Computed values

r²SCAN+rVV10 gives Mg3SbN (Pm-3m) a density ρ of 4.26 g/cm3, an energy relative to competing phases of -57 meV per atom and an atomisation energy per atom of 3.39 eV per atom.
r2SCAN gives α-CuGaO2 a density ρ of 6.27 g/cm3, an energy relative to competing phases of -14 meV per atom and an atomisation energy per atom of 4.58 eV per atom. In experiments on it, the density is 6.034 g/cm³ (X-ray).
r²SCAN+rVV10 gives NdPdBi (F-43m) a density ρ of 9.77 g/cm3 and an energy relative to competing phases of -115 meV per atom.
r2SCAN predicts that AgMoO2(AsO4) (P212121, No. 19) has a density ρ of 5.05 g/cm3, an energy relative to competing phases of 0 meV per atom and an atomisation energy per atom of 4.62 eV per atom.
r²SCAN+rVV10 predicts that Ba2GaPbN (P21/m, No. 11) has a density ρ of 6.35 g/cm3, an energy relative to competing phases of 2 meV per atom, an atomisation energy per atom of 3.83 eV per atom and a total density of states (TDOS) at EF of 0.11 per eV per atom.
r2SCAN gives Gd2Mo3O12 (P-421m, No. 113) a density ρ of 4.47 g/cm3, an energy relative to competing phases of 10 meV per atom and an atomisation energy per atom of 6.16 eV per atom. When Gd2Mo3O12 (phase not stated) is measured, the density is 4.58 g/cm³ (single crystal).
r2SCAN predicts that Zn2AlO2N (Cmc21, No. 36) has a density ρ of 4.99 g/cm3, an energy relative to competing phases of 11 meV per atom and an atomisation energy per atom of 4.51 eV per atom.
r2SCAN predicts that MoZn3 (I4/mmm, No. 139) has a density ρ of 8.46 g/cm3, an energy relative to competing phases of 271 meV per atom, an atomisation energy per atom of 2.32 eV per atom and a total density of states (TDOS) at EF of 0.47 per eV per atom.
r2SCAN predicts that SrPtIn (Pnma, No. 62) has a density ρ of 8.98 g/cm3, an energy relative to competing phases of -17 meV per atom, an atomisation energy per atom of 4.17 eV per atom and a total density of states (TDOS) at EF of 0.48 per eV per atom.
r2SCAN gives Sc5Ga2Sb2 (Cmce) a density ρ of 5.05 g/cm3, an energy relative to competing phases of -30 meV per atom, an atomisation energy per atom of 4.34 eV per atom and a total density of states (TDOS) at EF of 0.40 per eV per atom.
r2SCAN predicts that SrSi6N8 (Imm2, No. 44) has a density ρ of 3.47 g/cm3, an energy relative to competing phases of -4 meV per atom and an atomisation energy per atom of 5.84 eV per atom.
r²SCAN+rVV10 predicts that Ba2SnBi2 (Immm, No. 71) has a density ρ of 7.16 g/cm3, an energy relative to competing phases of 42 meV per atom, an atomisation energy per atom of 3.48 eV per atom and a total density of states (TDOS) at EF of 0.45 per eV per atom.
rev-vdW-DF2 gives α-NaFeO2-type SrHfN2 (R-3m, No. 166) a density ρ of 8.58 g/cm3 and an energy relative to competing phases of -88 meV per atom.
optB86b-vdW predicts that Sn2S3 (P-3m1) has a density ρ of 4.75 g/cm3, an energy relative to competing phases of 51 meV per atom and a total density of states (TDOS) at EF of 0.26 per eV per atom. Experiment gives Sn2S3 (ottemannite, Pnma) a density of 4.806 g/cm³ (calculated from X-ray cell).
r2SCAN predicts that TiNb3S6 (P6322, No. 182) has a density ρ of 4.73 g/cm3, an energy relative to competing phases of -38 meV per atom, an atomisation energy per atom of 5.64 eV per atom and a total density of states (TDOS) at EF of 0.04 per eV per atom.
r²SCAN+U predicts that Mo2O5 (I-4, No. 82) has a density ρ of 4.78 g/cm3.